Computed values

At the r²SCAN level, the (100) surface plane of titanium vanadium nitride (TiVN) [P4/nmm] (d_slab = 6.0 Å) shows a surface energy of 2.93 J/m^2.

According to EAM (force field), the (110) surface plane of Cu5Al4 intermetallic [I4/mmm] (d_slab = 16.7 Å) has a surface energy of 1.24 J/m^2.

According to r²SCAN, the Heusler SnNi2Ti(110) surface (d_slab = 8.5 Å) has a work function of 4.44 eV.

At the GGA-PBEsol level, In4HgTe3 [P2/c] (remark: without LO-TO splitting) shows an ω_max(Γ) of 119 cm-1.

According to r²SCAN, the (110) surface of Sc3Ir2Cu [P4/mmm] (6.7 Å film) has a surface energy of 1.69 J/m^2.

According to HSE, a neutral Ca monovacancy (next to 4 Au and 3 Ga) in Ca4AuGa3 intermetallic [Pmm2] (32 atoms per supercell) has a DOS within ~0.4 eV of EF of 0.434 states/eV per atom.

At the HSE level, the (010) surface plane of SrRhBi intermetallic [P21/m] (d_slab = 6.8 Å) (remark: doubtful: it includes the strain energy of another functional's geometry) shows a surface energy of 0.90 J/m^2.

At the GGA-PBEsol level, titanium niobium carbide (Ti3Nb2C4) [C2/m] shows a DOS within ~0.2 eV of EF of 0.352 states/eV per atom, a shear modulus (VRH average) of 148.0 GPa, a Young's modulus (Voigt–Reuss–Hill average) of 365.0 GPa, a Poisson's ratio (Voigt–Reuss–Hill average) of 0.234, a longitudinal wave velocity of the polycrystalline aggregate of 8.339 km s⁻¹ and a transverse acoustic velocity vT in polycrystalline form of 4.917 km s⁻¹.